Simulation summary

Q: What does r2SCAN molecular dynamics give for the recoil ejection of SO2 from the surface of monolayer of MoS2, then modified (S replaced by 2 O: 5.7 per nm²) (kick along the outward normal to the group SO2 as a whole, which has 2 S-O bonds to the surface and whose S lies 0.71 Å below the highest atom, 1.40 nm² cell at 0 K) (remark: not checked against measurements)?
A: The estimated kinetic energy of outward center-of-mass motion of escaped SO3 for a recoil of 1.747 eV is 0.07 eV, the estimated kinetic energy of outward center-of-mass motion of escaped SO3 for a recoil of 2.164 eV is 0.02 eV, the estimated kinetic energy of outward center-of-mass motion of escaped SO3 for a recoil of 2.409 eV is 0.05 eV, the estimated kinetic energy of outward center-of-mass motion of escaped SO3 for a recoil of 2.542 eV is 0.12 eV, the estimated kinetic energy of outward center-of-mass motion of escaped SO3 for a recoil of 2.682 eV is 0.19 eV and the estimated kinetic energy of outward center-of-mass motion of escaped SO3 for a recoil of 3.553 eV is 0.86 eV.